{"formula": "Au5Cu2 (0 0 1)", "sg": "C2/c", "case": "3.6 Å thick layer", "xc": "r²SCAN", "workfunction [eV]": 4.76}
{"formula": "CuInSn (11-20)", "sg": "R-3m", "case": "4.5 Å thick layer", "xc": "r2SCAN+SOC", "workfunction [eV]": 4.22}